Computed values

Crystal  System  Method  Remark  Result
non-crystalline Ta0.71Al0.17Y0.12Ox  -  r2SCAN+rVV10  a learned potential made the glass  density 6.71 g/cm³
non-crystalline BCH (atomic ratio B:C:H = 25:61:14, density 2.478 g/cm³)  -  r2SCAN+rVV10  a learned potential made the glass  Cahill-Pohl minimum thermal conductivity at 300 K 1.9 W/(m K); Cahill-Pohl minimum thermal conductivity at high temperature 4.3 W/(m K); longitudinal speed of sound 12.9 km/s; transverse speed of sound 7.54 km/s
a-Zr–Nb (79 at.% Zr and 21 at.% Nb)  -  r²SCAN  a learned potential made the glass; some cells are partly ordered; this method failed its lab check  total thermal conductivity (600 K) 11.7 W/(m K)
non-crystalline La0.73Y0.18Ba0.09Ox  -  r2SCAN+rVV10  a learned potential made the glass  density 5.91 g/cm³
amorphous Hf46Al44La5Si5 oxide  -  r2SCAN+rVV10  a learned potential made the glass; this method failed its lab check; its conductivities tend to be low  Allen-Feldman thermal conductivity (100 K) 0.358 W/(m K); Allen-Feldman thermal conductivity (150 K) 0.523 W/(m K); Allen-Feldman thermal conductivity (200 K) 0.654 W/(m K); Allen-Feldman thermal conductivity (250 K) 0.754 W/(m K); Allen-Feldman thermal conductivity (400 K) 0.924 W/(m K); Allen-Feldman thermal conductivity (500 K) 0.979 W/(m K)
amorphous Zr53Ta40Lu7 oxide  -  r2SCAN+rVV10  a learned potential made the glass  density 6.75 g/cm³
a-Co–B (86 at.% Co and 14 at.% B)  -  r²SCAN  a learned potential made the glass  density 8.555 g/cm³; mean coordination 12.31; mean bond length 2.433 Å; formation energy 0.068 eV/atom
non-crystalline zirconium-oxygen (33.3 at.% Zr and 66.7 at.% O)  tungsten substitutional on zirconium, mean of the individual site values  HSE06  this method failed its lab check; a learned potential made the glass  effective correlation energy U (charge +1) 0.64 eV; effective correlation energy U (charge 0) 0.60 eV
non-crystalline Sb–Se–S (26 at.% Sb, 52 at.% Se and 22 at.% S)  -  r2SCAN+rVV10  a learned potential made the glass  harmonic heat capacity (500 K) 0.306 J/(g K); harmonic heat capacity (600 K) 0.308 J/(g K)
non-crystalline tin zinc oxide (Zn/(Sn+Zn) = 0.44)  -  r2SCAN+rVV10  a learned potential made the glass; this method failed its lab check; its conductivities tend to be low  Allen-Feldman thermal conductivity (600 K) 0.937 W/(m K)
non-crystalline Zn0.31Sn0.3In0.29Ga0.1Ox  -  r2SCAN+rVV10  a learned potential made the glass  density 6.39 g/cm³
amorphous Si50La30Hf20 oxide  -  r2SCAN+rVV10  a learned potential made the glass  Cahill-Pohl minimum thermal conductivity at 300 K 0.87 W/(m K); Cahill-Pohl minimum thermal conductivity at high temperature 0.95 W/(m K); longitudinal speed of sound 4.75 km/s; transverse speed of sound 2.60 km/s